At the RPBE level, Cd$_\text{Ta}$ in theta-tantalum nitride (space group P-6m2, no. 187) (remark: not checked against measurements) shows a V$_{rel}$ of 4.4 Å3, a formation energy sensitivity to equibiaxial tensile strain in the (001) plane, ∂E$_{form}$/∂ε of -203 meV/% and a slope of defect formation energy vs. axial tensile strain, uniaxial stress in the [100] direction of -72 meV/%.
At the r²SCAN+rVV10 level, HfO$_2$ (polar orthorhombic, Pca2_1) with Zr on 50% of cation sites, dopants filling adjacent cation planes in turn, the planes perpendicular to the orthorhombic c axis of the polar phase (variable-cell relaxation to zero stress, Hf$_{16}$Zr$_{16}$O$_{64}$ supercell) shows a density ρ of 8.272 g/cm^3 and an effective polar optical phonon frequency of 310 1/cm.